DFT results

Formula  Symmetry  System  Method  Remark  Result
SrCa2In2As4  P1  P1 ordered phase  r²SCAN  doubtful  hole effective mass (harmonic mean over directions) 0.280 mₑ
Zn2PbSe4  I-4  -  evGW@r2SCAN  -  theoretical electronic band gap 0.9 eV
Hf2Ta3Al6  Cmmm  -  GGA-PBEsol  -  formation energy per atom -0.2 eV per atom
HgCd2SSe2  Cm  -  optB86b-vdW  doubtful: the gap is so narrow that the bands may be crossed or inverted  theoretical minimum vertical band gap 0.040 eV
In2Al2BP5  Cm  -  GFN1-xTB (tight binding)  -  mean atomic volume 21 Å3/atom
Ca3LaSe4  Cmmm  at the lattice parameters of Sr3LaSe4  r²SCAN  -  density of states N(E) averaged over approximately E_F ± 0.2 eV 0.336 states/eV per atom
Ti2WAl2  C2/m  -2.4% biaxial strain in the (001) plane  HSEsol  -  mean atomic volume 15 Å3/atom
Nb5Se4  I4/m  (110) in-plane biaxial strain of +3%  r²SCAN  -  density of states N(E) averaged over approximately E_F ± 0.2 eV 0.513 states/eV per atom; elastic strain energy 21.48 meV per atom; average in-plane stress (tensile positive) 5.766 GPa
Sc5OsPd4  P4/mmm  -  r2SCAN+rVV10  -  mean atomic volume 17 Å3/atom
InGaPAs  Cm  +3% strain applied along the [001] axis  LDA  -  elastic strain energy 6.373 meV per atom; tension-positive uniaxial stress 2.882 GPa
MgZnC  P4_222  -  mBJ  -  average electron effective mass 0.16 mₑ
Sr2CuPd3P4  P-4m2  -  GGA-PBEsol  -  density of states N(E) averaged over approximately E_F ± 0.2 eV 0.351 states/eV per atom